{"formula": "1T-NiTe2", "sg": "P-3m1", "xc": "r²SCAN+rVV10", "longitudinal sound velocity [km s⁻¹]": 3.44, "S-wave velocity V_S [km s⁻¹]": 1.87, "T_Debye [K]": 208}